First-principles data

DFT-r2SCAN predicts that an O atom (bonded to 2 In and 1 Ga; 2.94 Å from the defect) at an O vacancy (charge 0; the missing O was bonded to 2 Ga and 1 Zn; nearest metals Zn at 1.3 Å, Ga at 1.6 Å, Ga at 1.7 Å, Ga at 3.5 Å and In at 3.8 Å) in low-density amorphous InGaZnO4 (4.75 g/cm³) (remark: not checked against measurements; a learned potential made the glass; with the core hole its sign may differ) has an O 1s BE shift (initial state only) vs. mean O BE of the defect-free film of 0.09 eV and an initial-state ΔBE(O 1s) vs. the same atom without the defect of -0.05 eV.